DFT results

| Compound | Space group | Method | Result |
|---|---|---|---|
| MnFeCoSb | F-43m, no. 216 | r2SCAN meta-GGA | Bader partial charge averaged over Mn sites 0.56 e; Bader partial charge averaged over Fe sites -0.18 e; Bader partial charge averaged over Co sites -0.31 e; Bader partial charge averaged over Sb sites -0.07 e |
| CaYMn2O6 | Pmc2_1, no. 26 | r²SCAN+U | Bader partial charge averaged over Ca sites 1.60 e; Bader partial charge averaged over Y sites 2.25 e; Bader partial charge averaged over Mn sites 1.90 e; Bader partial charge averaged over O sites -1.28 e |
| Y5Pd2Te | I4/mcm, no. 140 | r2SCAN meta-GGA | Bader partial charge averaged over Y sites 1.38 e; Bader partial charge averaged over Pd sites -2.40 e; Bader partial charge averaged over Te sites -1.86 e |
| mullite-type Al5O6(BO3) | - | r2SCAN meta-GGA | Bader partial charge averaged over Al sites 2.59 e; Bader partial charge averaged over B sites 2.43 e; Bader partial charge averaged over O sites -1.71 e |
| C8H12Br2O | P-1 | r²SCAN+rVV10 | Bader partial charge averaged over C sites 0.12 e; Bader partial charge averaged over H sites 0.04 e; Bader partial charge averaged over O sites -1.07 e; Bader partial charge averaged over Br sites -0.19 e |
| Sr5Ca3Mn3Ti5O24 | P1 | r²SCAN+U | Bader partial charge averaged over Sr sites 1.62 e; Bader partial charge averaged over Ca sites 1.63 e; Bader partial charge averaged over Mn sites 2.02 e; Bader partial charge averaged over Ti sites 2.37 e; Bader partial charge averaged over O sites -1.29 e |
| Fe8Co2Ni | C2/m | r2SCAN meta-GGA | Bader partial charge averaged over Fe sites 0.10 e; Bader partial charge averaged over Co sites -0.19 e; Bader partial charge averaged over Ni sites -0.41 e |
| K4InNp3Se8 | R-3m | r²SCAN+rVV10 | Bader partial charge averaged over K sites 0.80 e; Bader partial charge averaged over In sites 1.22 e; Bader partial charge averaged over Np sites 1.81 e; Bader partial charge averaged over Se sites -1.23 e |
| half-Heusler ScPtBi | - | r2SCAN meta-GGA | Bader partial charge averaged over Sc sites 1.64 e; Bader partial charge averaged over Pt sites -1.60 e; Bader partial charge averaged over Bi sites -0.04 e |
| AgZn2WO6 | P1, no. 1 | r2SCAN meta-GGA | Bader partial charge averaged over Ag sites 1.03 e; Bader partial charge averaged over Zn sites 1.37 e; Bader partial charge averaged over W sites 3.13 e; Bader partial charge averaged over O sites -1.15 e |
| Ag2CdTiS4 | I-42m, no. 121 | r2SCAN meta-GGA | Bader partial charge averaged over Ag sites 0.46 e; Bader partial charge averaged over Cd sites 0.98 e; Bader partial charge averaged over Ti sites 1.81 e; Bader partial charge averaged over S sites -0.93 e |
| Ba2HfO4 | I4/mmm, no. 139 | r2SCAN meta-GGA | Bader partial charge averaged over Ba sites 1.54 e; Bader partial charge averaged over Hf sites 2.65 e; Bader partial charge averaged over O sites -1.43 e |
| BaAl2Ge2O8 | C2/c | r2SCAN meta-GGA | Bader partial charge averaged over Ba sites 1.70 e; Bader partial charge averaged over Al sites 2.57 e; Bader partial charge averaged over Ge sites 2.52 e; Bader partial charge averaged over O sites -1.49 e |
| AgHI | C2/m, no. 12 | r²SCAN+rVV10 | Bader partial charge averaged over Ag sites 0.31 e; Bader partial charge averaged over H sites -0.01 e; Bader partial charge averaged over I sites -0.30 e |
| CeHg4Pb | P6/mmm, no. 191 | r2SCAN meta-GGA | Bader partial charge averaged over Ce sites 1.51 e; Bader partial charge averaged over Hg sites -0.40 e; Bader partial charge averaged over Pb sites 0.11 e |
| Rb2HAsO4·2H2O | P21/c | r2SCAN meta-GGA | Bader partial charge averaged over Rb sites 0.90 e; Bader partial charge averaged over H sites 0.63 e; Bader partial charge averaged over As sites 2.78 e; Bader partial charge averaged over O sites -1.29 e |